Simulation summary

At the r2SCAN level, β-Ga2O3 (C2/m) with Nb on 2.5% of the Ga sites (9.5×10²⁰ cm⁻³) (periodic array of neutral dopants, site beside 6 O, at the undoped r2SCAN lattice, site symmetry m, no spin-orbit coupling) (remark: not checked against measurements; dopant states pin the Fermi level, so the carrier count is an estimate) shows a mean energy of the third-lowest majority-spin Nb d level in the conduction band (above the valence band edge) of 4.14 eV, a bottom of the third-lowest majority-spin Nb d level in the conduction band (above the valence band edge) of 4.14 eV, a top of the third-lowest majority-spin Nb d level in the conduction band (above the valence band edge) of 4.15 eV, a filling of the third-lowest majority-spin Nb d level in the conduction band of 0.0 % and a share on Nb of the third-lowest majority-spin Nb d level in the conduction band of 78 %.